Calculated properties

1. monoclinic sodium zinc nickel oxide NaZnNi2O4 [No. 12], compare: mixture: PBEsol against the same mixture ΔE vs. competing-phase mixture (PBEsol) 43 meV atom⁻¹
2. tetragonal Sr-Pd-Zn compound SrPd2Zn2 [No. 139], compare: mixture: PBEsol against the same mixture ΔE vs. competing-phase mixture (PBEsol) 67 meV atom⁻¹
3. trigonal cobalt aluminum germanide Co2AlGe2 [No. 164], compare: mixture: PBEsol against the same mixture ΔE vs. competing-phase mixture (PBEsol) -3 meV atom⁻¹
4. hexagonal barium germanide BaGe3 [No. 194], compare: mixture: PBEsol against the same mixture ΔE vs. competing-phase mixture (PBEsol) -10 meV atom⁻¹
5. BaAgH [Cmcm], compare: mixture: PBEsol against the same mixture ΔE vs. competing-phase mixture (PBEsol) 82 meV atom⁻¹
6. tetragonal Li-In-Bi compound LiIn3Bi [No. 99], compare: mixture: PBEsol against the same mixture ΔE vs. competing-phase mixture (PBEsol) -26 meV atom⁻¹
7. Hf3Ni3Sb4 [I-43d], compare: mixture: PBEsol against the same mixture ΔE vs. competing-phase mixture (PBEsol) -11 meV atom⁻¹
8. Ti2B2O [P-6m2], compare: mixture: PBEsol against the same mixture ΔE vs. competing-phase mixture (PBEsol) 68 meV atom⁻¹
9. TaVH3 [Cmme], compare: mixture: PBEsol against the same mixture ΔE vs. competing-phase mixture (PBEsol) 71 meV atom⁻¹
10. NiAs-type IrSb, compare: mixture: PBEsol against the same mixture ΔE vs. competing-phase mixture (PBEsol) 110 meV atom⁻¹
11. rhombohedral Hf-Mo-Ga compound HfMo8Ga [No. 166], compare: mixture: PBEsol against the same mixture ΔE vs. competing-phase mixture (PBEsol) 70 meV atom⁻¹
12. hexagonal barium molybdenum telluride BaMo3Te3 [No. 176], compare: mixture: PBEsol against the same mixture ΔE vs. competing-phase mixture (PBEsol) 49 meV atom⁻¹
13. cubic sodium tin oxide Na2Sn2O3 [No. 199], compare: mixture: PBEsol against the same mixture ΔE vs. competing-phase mixture (PBEsol) 106 meV atom⁻¹
14. Li8AlN [P3m1], compare: mixture: PBEsol against the same mixture ΔE vs. competing-phase mixture (PBEsol) 40 meV atom⁻¹
15. orthorhombic Y6B7F6 [No. 38], compare: mixture: PBEsol against the same mixture ΔE vs. competing-phase mixture (PBEsol) 81 meV atom⁻¹
16. monoclinic ordered K0.5Na0.5NO2 [No. 12], compare: mixture: PBEsol against the same mixture ΔE vs. competing-phase mixture (PBEsol) 32 meV atom⁻¹